| crystal | case | functional | remark | result |
|---|---|---|---|---|
| elementary step HCOOH* → HCOO* + H* on Cl-covered Ru(0001) with 5.9 preadsorbed Cl atoms per nm² | slab area 1.02 × 10⁻¹⁴ cm² per cell | rev-vdW-DF2 | not checked against measurements | ΔE of reaction with adsorbates at infinite separation -0.68 eV |
| (110)-oriented silicon in which every top surface atom carries one H atom | etch step (*Si)(*SiH)2SiCl + Cl2(g) → (*SiH)2SiCl2 + *SiCl (Cl2 breaking the Si-Si back bond), simulation box with 1.25 nm² in-plane area | HSE06-D3(BJ)//r2SCAN+rVV10 | not checked against measurements | relative energy of the product (separated reactants = 0) -2.33 eV |